r2SCAN meta-GGA gives neutral O in an interstitial position in Au3Ag7Sn (P3m1) (33-atom supercell) (remark: doubtful: a reported test of magnetic order or of stability may not show what is said of it) a maximum change in position of a host atom of 2.676 Å.

r2SCAN meta-GGA gives a neutral Y interstitial in Y3O (P6322) (24-atom cell) a maximum change in position of a host atom of 0.488 Å.

r2SCAN meta-GGA predicts that the neutral Zn self-interstitial in Zn3GeSb4 (I-42m) (32-atom supercell) has a maximum change in position of a host atom of 0.193 Å.

r2SCAN meta-GGA gives neutral Cu in an interstitial position in Ga2Al4N3P3 (P3m1) (48-atom supercell) a maximum change in position of a host atom of 0.380 Å.

r2SCAN meta-GGA gives a neutral Ga interstitial in InGa4AsSb4 (R3m) (30-atom cell) a maximum change in position of a host atom of 0.192 Å.

r2SCAN meta-GGA gives a neutral K interstitial in KNa2BiBr6 (R3) (30-atom cell) a maximum change in position of a host atom of 0.936 Å.

r2SCAN meta-GGA gives the neutral Ca self-interstitial in CaYPd6 (P-6m2) (24-atom supercell) a maximum change in position of a host atom of 2.497 Å.

r2SCAN meta-GGA predicts that a neutral Sr vacancy in SrRu2BGe2 (P4/mmm) (24-atom supercell) has a maximum change in position of a host atom of 0.262 Å.

r2SCAN meta-GGA gives the neutral Sn self-interstitial in ZrTi6Sn4 (R-3m) (33-atom supercell) a maximum change in position of a host atom of 0.458 Å.

r2SCAN meta-GGA gives neutral Ar in an interstitial position in TaSe4 (C2/c) (30-atom supercell) a maximum change in position of a host atom of 0.142 Å.

r2SCAN meta-GGA gives neutral Kr in an interstitial position in Mg3Si2 (P4/mbm) (40-atom supercell) a maximum change in position of a host atom of 0.678 Å.

r2SCAN meta-GGA predicts that a neutral Pt interstitial in Sr2HfPtO6 (C2/m) (30-atom cell) has a maximum change in position of a host atom of 0.630 Å.